First-principles data

Σ5 (430)/(100)[001] asymmetric tilt grain boundary in fcc Ag
functional: DFT-r2SCAN
shortest Ag–Ag interatomic distance: 2.67 Å